Simulation summary

| Crystal | Case | Functional | Remark | Result |
|---|---|---|---|---|
| a free-standing (010) film of 2 cation layers cut from polar orthorhombic (Pca21) ZrO2 | polar axis c, in-plane lattice relaxed, with areas as cut, bare | r²SCAN+rVV10 | not checked against measurements; the film left that phase as it relaxed, and what it became depends on the search | interlayer separation Δz between cation planes 1 and 2 (plane 1 at the surface, two-face average) 2.414 Å |
| isolated slab with 8 metal-atom layers built from bulk ferroelectric Pca21 HfO₂ in the (011) orientation | polar c axis, coverage of 1 HCl per 37 Å² on each face | r²SCAN+rVV10 | not checked against measurements; it may have no barrier to the lower form; only metastable | cation interlayer distance d_1,2, counted from the positive polar face 1.456 Å; cation interlayer distance d_2,3, counted from the positive polar face 1.961 Å; cation interlayer distance d_3,4, counted from the positive polar face 1.724 Å; cation interlayer distance d_4,5, counted from the positive polar face 1.863 Å; cation interlayer distance d_5,6, counted from the positive polar face 1.704 Å; cation interlayer distance d_6,7, counted from the positive polar face 1.903 Å |